DFT results

compound & space group & system & functional & cell volume per atom [Å3/atom] \\
\hline
AuAg & Pmma & (1+1) SL & PBEsol & 16.8 \\